DFT results

1. amorphous InGaZnO$_{4}$ generated with a cooling rate of 270 K/ps, O atom (bonded to 2 In and 2 Zn; 3.03 Å from the defect) at interstitial H (charge -1; as a hydroxyl; nearest metals Ga at 2.5 Å, Ga at 2.6 Å, Zn at 2.6 Å, In at 2.7 Å and Ga at 2.8 Å): DFT-r2SCAN (remark: not checked against measurements; a learned potential made the glass; it may ionize in a larger cell; metals trap two of the electrons, and in HSE06 such forms are almost never as stable as charge +1; includes a lasting rearrangement of the glass; without the cell's charged background, about 0.2 eV higher per unit of positive charge; with the core hole its sign may differ) O 1s binding energy shift in the initial-state approximation, relative to the O mean in the pristine film 0.07 eV, initial-state contribution to the O 1s binding energy shift, referenced to the same atom with no defect present 0.28 eV